Simulation summary

monoclinic lanthanum titanium oxide La2TiO5 (P21/c), (100) face by PET-MAD, on structures that it relaxed and DFT didn't (remark: on (100), O next to La and Ti, H to O) -> MLIP energy of adjacent coadsorbed H2O fragments (MLIP-relaxed structures) -1.14 eV